Calculated properties

formula	symmetry	method	result
CaNiFeO(PO4)2	Pnma	r²SCAN+U	size of the Ni NMR quadrupolar coupling CQ 15.1 MHz; highest ν_NQR(Ni) 7.71 MHz; Vzz(Fe) 2.97 ×10²¹ V/m²; electric field gradient asymmetry η at the iron nucleus 0.80
monoclinic RbHI3	C2/m, No. 12	r²SCAN+rVV10	nearest-neighbour bond length d(H–I) 1.69 angstrom; minimum I–I interatomic distance 2.84 angstrom; nearest-neighbour bond length d(Rb–I) 3.63 angstrom